DFT results

formula  space group  system  theory  remark  result
reaction Rh(acac)(cod)* → Rh(cyclo[CCH2CH2CHCHCH2CH2CH])(acac)* + H* on Rh(211)  -  acac: acetylacetonate, cod: 1,5-cyclooctadiene  harmonic transition-state theory on rev-vdW-DF2  this method missed its lab check on barriers  log10(kf/s⁻¹) at 200 °C 11.4; log10(kf/s⁻¹) at 300 °C 11.8; log10(kf/s⁻¹) at 400 °C 12.0
gallium nitride  -  pair made of a calcium-for-gallium substitution and a cadmium-for-gallium substitution (Ca_Ga–Cd_Ga), charge +1, spin 3/2, about C1 symmetry, nucleus: Ca with 4 N at 2.19 to 2.26 Å, part of the defect, 2.26 Å from the atom with the most spin  HSE06  a state with opposed spins is lower; the ground state is unsure  CQ(⁴³Ca) -2.91 MHz; η_EFG 0.87; net unpaired spin inside the atomic Voronoi polyhedron 0.069 electrons; local s-channel spin population (PAW-sphere projection) 0.009 electrons; Np↑ − Np↓ in the atom's PAW sphere 0.016 electrons; d contribution to the site's PAW-sphere spin magnetisation 0.046 electrons
O monovacancy close to the am-Al2O3/beta-Ga2O3(-201) heterointerface  -  1.1 Å into β-Ga2O3 from interface 1, site bonded to 3 Ga  HISS  one site in one model; not converged with the cell's size; the same calculation in HSE06 missed its lab check  charge transition level (CTL) +2/0 with the β-Ga2O3 VBM set to zero 3.12 eV
o-hafnium oxide  Pca21, no. 29  pair made of a lanthanum-for-hafnium substitution and an interstitial hydrogen atom (La_Hf–H_i), charge +1, spin 1/2, about C1 symmetry, nucleus: La with 8 O at 2.25 to 2.91 Å and 1 H at 2.87 Å, part of the defect, 2.3 Å from the atom with the most spin  DD-PBE0 on HSE06 geometries  a lower, rearranged state exists; the electron may be partly the host's own; the isotropic part lacks core polarization  isotropic hyperfine constant a_iso of ¹³⁹La 106 MHz; lanthanum-139 axial hyperfine parameter b (with A∥ = a + 2b) 52.4 MHz